Computed values

aqueous-phase In–O bond scission in the In2O3 cluster model In(OH)2(H2O)-OIn(OH)2(H2O) by HO2⁻ without O–O cleavage in the anion, with 3 extra explicit water molecules and 1 M etchant, route where the new group first attaches to the metal by LC-ωPBE-D3(BJ)/SMD//B3LYP-D4 (remark: this method missed its lab check; the metal has fewer neighbors than in many solids, so may react far more easily than its film; the metal may hold too few waters; ωB97M-V's barriers on metals are below measured ones; forms with a further bridge, which can be much lower, were left out) -> Gibbs free energy barrier at 25 °C (largest rise from the reactants or any preceding minimum) 37.0 kJ/mol, log10 of the Eyring rate constant per bond (s⁻¹) at 25 °C and 1 M etchant 6.3
β-gallium oxide, C–Ga complex (C_{O}–Ga_{i}), charge +1, on the Ga site with 4 O at 1.84 to 1.87 Å and the O site with 3 Ga at 1.84 to 1.94 Å, atom: Ga with 1 C at 1.82 Å, 3 O at 1.87 to 1.94 Å and 1 Ga at 2.52 Å, part of the defect by r²SCAN -> ground-state Bader charge of Ga 1.54 e
Σ9 (114)[1-10] symmetric tilt grain boundary in diamond-cubic C by r²SCAN (remark: a lower structure may exist) -> minimum C-C distance 1.49 Å
NH2NH adsorbed on Mo(110) precovered with 2.3 (Cp) per nm², 1.75 nm² cell by RPBE//rev-vdW-DF2 (remark: the same calculation in rev-vdW-DF2 missed its lab check on clean surfaces; the clean surface's cell may differ in width) -> adsorption energy difference from the bare surface (positive if weaker) 0.56 eV
bare Ru(0001), 1,2,4-triazole adsorbed, 1.01 nm² cell by transition-state theory on optB88-vdW//r2SCAN+rVV10 (remark: not checked against measurements) -> Arrhenius desorption activation energy of the intact molecule at 250 °C 1.14 eV, log10 of the molecular desorption rate constant in s⁻¹ at 150 °C 4.6, log10 of the molecular desorption rate constant in s⁻¹ at 250 °C 7.2, log10 of the molecular desorption rate constant in s⁻¹ at 350 °C 8.9, log10 of the molecular desorption rate constant in s⁻¹ at 450 °C 10.2
amorphous WO3 with 4.1 OH per nm² (a model of tungsten's native oxide), reaction O-H* + Hf(MeCp)2Me(OMe) → O-Hf(MeCp)2Me* + MeOH (Hf(MeCp)2Me(OMe) = methoxo(methyl)bis(methylcyclopentadienyl)hafnium), 1.46 nm² cell by ωB97M-V//r2SCAN+rVV10 (remark: not checked against measurements; one patch of a glass that a learned potential made) -> energy change of reaction from isolated reactants to adsorbed products -1.60 eV, ΔE_rxn (separated reactants → separated products) -0.96 eV, reaction energy for desorption of the gaseous product 0.64 eV
non-crystalline SiO2 with 4.1 surface OH groups per square nanometer, reaction Ru(tmm)(CO)3 → Ru(tmm)(CO)2* + CO (Ru(tmm)(CO)3 = tricarbonyl(trimethylenemethane)ruthenium) at a full inhibitor layer of CF3COOH (bound by CF3COOH + OH* → C2O2F3* + H2O; 3.4 per nm²), less one molecule per cell,, 1.45 nm² periodic slab model by rev-vdW-DF2//r2SCAN+rVV10 (remark: not checked against measurements; an unconfirmed saddle; one patch of a glass that a learned potential made; the slab has a lower form) -> apparent activation energy relative to the separated reactants 1.41 eV, barrier height measured from the adsorbed state 1.95 eV, increase in TS energy caused by the inhibitor, relative to the uninhibited surface, each at its best site 0.33 eV
Nb_W with an adjacent S vacancy in freestanding single-layer 2H-WS2 by HSE06 (remark: a lower bound, as the guest's own compounds aren't counted; not checked against measurements) -> defect formation energy in the neutral charge state, W-rich limit, bulk bcc Nb as the Nb reservoir 1.01 eV, defect formation energy in the neutral charge state, S-rich limit, bulk bcc Nb as the Nb reservoir -0.36 eV
one Ni atom on free-standing monolayer h-BN with a 21.8° tilt boundary of pentagons and heptagons, with N-N bonds by r2SCAN+rVV10 (remark: not checked against measurements) -> through-sheet diffusion barrier from above, starting at the landing site 1.91 eV, E_b(bottom→top) through the sheet, referenced to the landing site 1.91 eV
AlN(0001) with 0.75 ML NH2 + 0.25 ML NH3 on the surface Al atoms, tricarbonyl(cycloheptatriene)molybdenum adsorbed, cell footprint 1.00 nm², gas pressure set to 10 Pa by transition-state theory on HSE06-D3(BJ)//r2SCAN+rVV10 (remark: not checked against measurements; the polar slab has an unscreened field) -> log10 of the equilibrium fractional coverage of the molecular (non-dissociated) precursor state at 250 °C, ignoring its reactions -7.5
Si_Te defect in a free-standing 2H-MoTe2 monolayer by r2SCAN+rVV10 (remark: not checked against measurements) -> formation energy when neutral (from diamond-structure Si and solid Te) 1.58 eV
N_O in a-InGaZnO4 (cooling rate 270 K/ps), local environment of the original O: Zn–O 2.00 and 2.00 Å, In–O 2.09 Å, Ga–O 2.26 Å by HISS (remark: a learned potential made the glass; not checked against measurements, and a related check on crystals missed; a single hole may be bound too weakly; one site in one model) -> trap depth E_c − E_t (0/1-) 0.64 eV, trap level E_t − E_v (0/1-) 2.52 eV
indium zinc oxide (amorphous, 2 In per 1 Zn), O atom (neighbours In at 2.15 Å (which has 4 O), In at 2.17 Å (6 O), In at 2.17 Å (5 O), In at 2.22 Å (5 O); 3.5 Å from the defect) at an O vacancy (charge +1; the missing O was bonded to 2 In and 1 Zn; nearest metals Zn at 2.0 Å, In at 2.0 Å, In at 2.0 Å, In at 3.6 Å and Zn at 3.6 Å) by r²SCAN (remark: not checked against measurements; a learned potential made the glass; the structure isn't a minimum in HSE06; it may ionize in a larger cell; this form is never the stable one in HSE06) -> isotropic component of the ¹⁷O hyperfine tensor -39.7 MHz, principal ¹⁷O HFCC (smallest in magnitude) -31.1 MHz, ¹⁷O hyperfine tensor eigenvalue of second-largest magnitude -31.3 MHz, principal ¹⁷O hyperfine coupling constant of largest magnitude -56.6 MHz
threefold-coordinated As with a dangling bond (bonded to one Al, one Ga and one In) near the interface of Al2O3 on As-terminated (001) In0.5Ga0.5As, 1.1 Å into the In0.5Ga0.5As from interface 1, the upper As-terminated (001) face of In0.5Ga0.5As against Al2O3, total charge +1, reaction: As-H + H on an anion → bare As + H2 by HISS + transition-state theory with a kT/h prefactor (remark: one path at one site in one model; the bonds that change differ from those named; not checked against measurements) -> log10 k_f (k_f in s⁻¹, ZPE-corrected) at 125 °C -1.3, log10 k_f (k_f in s⁻¹, ZPE-corrected) at 400 °C 4.7, decadic logarithm of the ZPVE-corrected rate constant of the reverse reaction in s⁻¹ at 125 °C 1.6, decadic logarithm of the ZPVE-corrected rate constant of the reverse reaction in s⁻¹ at 400 °C 6.5
gas-phase reaction TaO(NEt2)3 → TaO(NEt2)2 + NEt2 by ωB97M-V//PBE0-D3(BJ) (remark: not checked against measurements) -> bond dissociation enthalpy (BDE) at 298 K 382.3 kJ/mol, Δ_rG (298 K, 1 bar) 318 kJ/mol, Δ_rG (500 K, 1 bar) 273 kJ/mol, Δ_rG (700 K, 1 bar) 228 kJ/mol
Pt2Li [Fd-3m], DFT-r2SCAN optimised crystal structure by HSE06 -> areal ballistic conductance for transport normal to the (001) plane 0.597 ×10¹⁵ S/m², areal ballistic conductance for transport normal to the (110) plane 0.598 ×10¹⁵ S/m², areal ballistic conductance for transport normal to the (111) plane 0.551 ×10¹⁵ S/m²